Computed values

r²SCAN gives an Au2NpSi2(1 0 0) slab (space group I4/mmm) (4.2 Å film) a density of states within about 0.2 eV of the Fermi level of 0.324 states/eV per atom, a spin polarisation near the Fermi level of 24.49 % and a largest spin moment on one atom of 3.920 μB.
HSE predicts that a Ga2MnMg6(10-10) slab (space group P-62m) (20.8 Å film) (remark: not the ground state) has a net magnetic moment of 0.47 μB/atom.
MACE-MPA-0 (machine-learned potential) predicts that a neutral Co vacancy in Ru2CoNi2Al3 (space group R3m) (32-atom cell, from the pure elements) has a formation energy of 1.05 eV.
SOGGA predicts that SnAu4 (space group I4/m) has a density of states within about 0.4 eV of the Fermi level of 0.296 states/eV per atom.
Experiment gives Ni (Fm-3m) a mean surface energy of 1.94 J/m² (at melting point, in vacuum, zero creep). PBEsol+SOC gives a hcp Ni(10-11) slab (space group P63/mmc) (3.7 Å film) a surface energy of 2.40 J/m2.
HSE06+D3(BJ) predicts that Ti6Hf6TeS11Se12 (space group P31m) has a computed widest gap near the Fermi level of 0.485 eV and a computed gap between filled and empty levels of 0.485 eV.
r²SCAN gives a Cd substitutional on Al in CsCl-type AlCo (1 in 16) a lattice constant a of 2.841 Å, a mean distance from the doped site to its 8 nearest neighbours of 2.532 Å and a change in volume per atom of 1.906 %.
HLE17 predicts that an Al3Zn4(0001) slab (space group P63/m) (4.6 Å film) has a work function of 4.72 eV.
LDA gives a Pb substitutional on Cu in GaCrCu2O4 (space group C2/m) (1 in 8) (remark: doubtful: it includes the strain energy of another functional's geometry) a substitution energy of 0.96 eV.
BEEF-vdW gives a (111) slab of WFr2Br6 (about 12 Å thick (on the ordered crystal's own axes)) a density of states within about 0.2 eV of the Fermi level of 1.511 states/eV per atom.
OFR2 gives Y5La3S8 (space group R-3m) a density of states within about 0.4 eV of the Fermi level of 0.509 states/eV per atom.
GGA-PBEsol predicts that an InTi2(11-20) slab (space group P63/mmc) (9.4 Å film) has a work function of 4.45 eV.